formula  case  theory  remark  result
TiN(111), with a full layer of O in the places of the next N, and H on one O in three  reaction Mo(PhEt)2 → MoC8H10(H)* + C8H10* (addition of the surface's O-H to its PhEt ligand and its Mo, with what it took from the surface in brackets, in which further bonds part too; Mo(PhEt)2 = bis(ethylbenzene)molybdenum), 1.62 nm² cell  r2SCAN+rVV10  -  Bader charge on the reacting H atom in the transition state 0.44 e; Bader charge on the reacting Mo atom in the transition state 1.21 e; Bader charge on the reacting C atom in the transition state -0.22 e
aminated monoclinic HfO2(001), with 3.8 bridging NH2 and 3.8 bridging OH per nm²  reaction [C6H6N]* + MoO2Cl2 → Cl* + [C6H6N]MoO2Cl at a full inhibitor layer of aniline (bound by aniline + NH2* → C6H6N* + NH3; 3.8 per nm²), less one molecule per cell,, 1.06 nm² cell  optB88-vdW//r2SCAN+rVV10  not checked against measurements; the slab has a lower form  overall reaction energy, separated reactants to separated products 0.52 eV
clean (0001) surface of ruthenium  reaction MoOCl4 → MoOCl3* + Cl*, supercell area 1.01 nm², p_gas = 10 Pa  transition-state theory on r2SCAN+rVV10  this method missed its lab check on sticking probabilities; a lower, reacted state exists; an upper limit; no saddle was found  log10 of the net turnover frequency in s⁻¹ at 150 °C, neglecting competing reactions 4.2; log10 of the net turnover frequency in s⁻¹ at 250 °C, neglecting competing reactions 4.2; log10 of the net turnover frequency in s⁻¹ at 350 °C, neglecting competing reactions 4.1; log10 of the net turnover frequency in s⁻¹ at 450 °C, neglecting competing reactions 4.1
bare W(110)  tetrakis(dimethylamido)hafnium adsorbed on a full inhibitor layer of phenylphosphonic acid (bound by PhPO3H2 → PC6H6O3* + ½ H2; 2.0 per nm²), less one molecule per cell,, 1.48 nm² cell, gas at 10 Pa  transition-state theory on r2SCAN+rVV10  not checked against measurements; with estimated vibrations  log10 of the equilibrium fractional coverage of the molecular (non-dissociated) precursor state at 250 °C, ignoring its reactions 0.0
amorphous SiO2 with 4.1 OH per 100 Å² of surface  reaction O-H* + MoO2Cl2 → O-MoO2Cl* + HCl at a full inhibitor layer of phenylphosphonic acid (bound by PhPO3H2 + OH* → PC6H6O3* + H2O; 3.4 per nm²), less one molecule per cell,, in-plane cell area 1.45 nm²  r2SCAN+rVV10  one patch of a glass that a learned potential made; the slab has a lower form  Bader charge on the reacting O atom in the transition state -1.46 e; Bader charge on the reacting H atom in the transition state 0.40 e; Bader charge on the reacting Mo atom in the transition state 2.62 e; Bader charge on the reacting Cl atom in the transition state -0.37 e
clean (111) surface of copper  reaction Cu-[C4H11Si]* + HfCl4 → Cu-HfCl3* + [C4H11Si]Cl at a full inhibitor layer of butylsilane (bound by SiH3(nBu) → SiC4H11* + ½ H2; 6.1 per nm²), less one molecule per cell,, supercell area 1.48 nm², p_gas = 10 Pa  transition-state theory on optB88-vdW//r2SCAN+rVV10  not checked against measurements; from a constrained structure, not a true saddle; with estimated vibrations  log10 of the net turnover frequency in s⁻¹ at 150 °C, neglecting competing reactions -22.8; log10 of the net turnover frequency in s⁻¹ at 250 °C, neglecting competing reactions -18.5; log10 of the net turnover frequency in s⁻¹ at 350 °C, neglecting competing reactions -15.5